GLLB-SC gives tetragonal Ca2TiSnO6 (space group P4/mmm, no. 123) (remark: doubtful) a hole effective mass (harmonic mean over directions) of 1.403 mₑ. PBE predicts that akimotoite (magnesium metasilicate) (-1% biaxial strain in the (0001) plane) (remark: doubtful) has a hole effective mass (harmonic mean over directions) of 2.973 mₑ. LDA predicts that PAsO4 (space group Pnma) (-1% biaxial strain in the (100) plane) has a hole effective mass (harmonic mean over directions) of 1.818 mₑ, a ΔE vs. the undeformed cell of 1.159 meV atom⁻¹ and an avg. in-plane stress (+ = tension) of -1.615 GPa. PBEsol gives trigonal In2MoO6 (space group P-31m, no. 162) (remark: doubtful) a hole effective mass (harmonic mean over directions) of 1.085 mₑ.